r²SCAN gives a Zn atom (neighbours O at 2.00, 2.00, 2.02 and 2.36 Å; nearest metal Zn at 2.73 Å; 2.25 Å from the defect) with the most spin in its sphere at an O vacancy (charge +1; the missing O was bonded to 4 Zn; nearest metals Zn at 1.8 Å, Zn at 2.2 Å, Zn at 2.2 Å, Zn at 2.5 Å and Zn at 3.3 Å) in amorphous Ga-Zn oxide (Ga:Zn = 1:2) (remark: not checked against measurements; a learned potential made the glass; it may ionize in a larger cell; the isotropic part lacks core polarization; this form is never the stable one in HSE06) an isotropic ⁶⁷Zn hyperfine coupling of 203 MHz, a principal ⁶⁷Zn hyperfine value (smallest in size) of 197 MHz, a principal ⁶⁷Zn hyperfine value (middle in size) of 201 MHz and a principal ⁶⁷Zn hyperfine value (largest in size) of 211 MHz.
r2SCAN+rVV10 predicts that adsorbed methanol on the bare (110) surface of tungsten (molecularly adsorbed at 0.88 per nm²) has a deformation energy of the surface of 0.10 eV, a deformation energy of the adsorbate of 0.03 eV, an interaction energy of the deformed adsorbate and surface of -1.18 eV, a nonlocal dispersion term of the adsorption energy of -0.24 eV, a zero-point energy change on adsorption of 0.05 eV and a highest harmonic wavenumber of the adsorbate of 3659 cm-1.